Formula & Space group & System & Theory & Remark & Minimum Xe ion energy to give the threshold recoil (for any lasting damage) [eV] & Minimum electron energy to give the threshold recoil (for any lasting damage) [keV] \\
\hline
AlSb & F-43m & recoil event initiated on the antimony sublattice, PKA bonded to 4 Al, 144-atom supercell, 0 K, recoil along [-0.08 -1 -0.75], 33° from the direction to a bonded neighbor, impact parameter 0.7 Å relative to the Sb atom 4.3 Å ahead & r2SCAN molecular dynamics & not checked against measurements; from the kinematics of one head-on collision with a free atom & 23.7 & 756 \\